1. Ge(111) terminated with 1 ML H (one per top Ge atom) and loaded with 4.8 HCl/nm², periodic surface cell, 1.25 nm² in area: RPBE//r2SCAN+rVV10 (remark: a rebuilt layer, which a real surface needn't reach; r2SCAN+rVV10 missed its lab check on level shifts) shift of the vacuum level from the unmodified surface, relative to the potential deep in the slab 0.75 eV
2. HfZrO4 (Pc), W on Hf's site next to Y on Hf's site, an ordered alloy, in its lowest form at each charge: DD-r2SCAN (remark: not checked against measurements) P_min (q = +1, EF at VBM), lowest principal value of the elastic dipole tensor Pij (P > 0 for expansion) -1.2 eV, middle eigenvalue of the elastic dipole tensor, charge state +1, EF at the valence band maximum (positive for lattice expansion) 3.7 eV, largest principal value of the elastic dipole tensor in charge state +1 with the Fermi level at the VBM (positive for lattice expansion) 6.4 eV
3. product-side complex of the gas-phase silylation Sn(N(CH3)2)4 + SiH4 = Sn(N(CH3)2)3(SiH3) + HN(CH3)2, calculated as a singlet: PW6B95-D3(BJ)//ωB97X-D3(BJ) (remark: not checked against measurements) H_rel (298 K, separated reactants as zero) -58.4 kJ mol⁻¹
4. the reactant complex of the gas-phase oxidative addition MoHCp(CO)2 + N2H4 → MoH(NH2)2Cp(CO)2, singlet: r2SCAN-D4//ωB97X-D3(BJ) (remark: not checked against measurements) H_rel (298 K, separated reactants as zero) -147.9 kJ mol⁻¹